First-principles data

r²SCAN gives Pd2Pt9Sb in P4/mmm, no. 123 a plasma energy of 3.67 eV, an rms Fermi velocity ⟨v_F²⟩^(1/2) of 2.47 ×10⁵ m/s, a ρ·λ of 10.6 ×10⁻¹⁶ Ω m², an ωp,min of 2.75 eV, a largest intraband plasma frequency of 4.05 eV and a resistivity–mean free path product along the best axis of 9.13 ×10⁻¹⁶ Ω m².
r²SCAN gives Cr4Al3 in I4/mmm a reflectivity at 450 nm of 52 %, a reflectivity at 550 nm of 52 %, a reflectivity at 633 nm of 54 % and a reflectivity at 650 nm of 54 %.
r²SCAN predicts that Rb2PaMoO6 in I4/mmm has an energy above hull (E_hull) of 93 meV atom⁻¹, a cohesive energy (E_coh) of 5.75 eV per atom, a ρ_calc of 6.66 g cm⁻³ and a SOC-corrected formation energy of -2.708 eV per atom.
r²SCAN gives Ti2Pt2GaSb in I-42d, no. 122 a mean Bader effective charge QB of Ti of 1.56 e, a mean Bader effective charge QB of Pt of -1.78 e, a mean Bader effective charge QB of Ga of 0.35 e and a mean Bader effective charge QB of Sb of 0.10 e.
HSE06 predicts that fluorapatite (pentacalcium fluoride triphosphate) has a theoretical minimum direct energy gap of 7.53 eV and a theoretical band-gap energy (incl. SOC) of 7.48 eV.
r2SCAN+U predicts that Ca2NiCoO6 in I4/m, no. 87 has a Ni magnetic moment of 0.96 Bohr magnetons and a Co magnetic moment of 2.30 Bohr magnetons.
r2SCAN+rVV10 predicts that C18H32CuN2O8P2 in P-1 has a total magnetic moment per atom of 0.02 μB/atom.
r²SCAN gives V4Au2CN in P-3m1 a C11 of 325 GPa, a C12 of 118 GPa, a C13 of 132 GPa, a C33 of 326 GPa, a C44 of 72.8 GPa and a C14 of -6.2 GPa.
r²SCAN gives La3YSn12 in P4/mmm, no. 123 an absorptive part of the interband relative permittivity at 0.5 eV of 84, an absorptive part of the interband relative permittivity at 0.75 eV of 41, an absorptive part of the interband relative permittivity at 1 eV of 46, an absorptive part of the interband relative permittivity at 1.25 eV of 38, an absorptive part of the interband relative permittivity at 1.5 eV of 29 and an absorptive part of the interband relative permittivity at 2 eV of 23.
r²SCAN gives TiNiPdAu in I-4m2 a reflectivity at 450 nm of 64 %, a reflectivity at 550 nm of 58 %, a reflectivity at 633 nm of 57 % and a reflectivity at 650 nm of 58 %.
r²SCAN gives CoNi3Cu in R3m a modulus of rigidity of 93.4 GPa, an elastic modulus (E) of 244 GPa, a Poisson ratio of 0.31, a ρ_calc of 9.28 g cm⁻³, a bulk modulus (K) of 210 GPa and an elastic anisotropy index Aᵁ of 1.4.
r²SCAN predicts that GdNi2P2 in I4/mmm has an ε1 at 633 nm of 3.0 and an optical dielectric constant (imaginary part, 633 nm) of 16.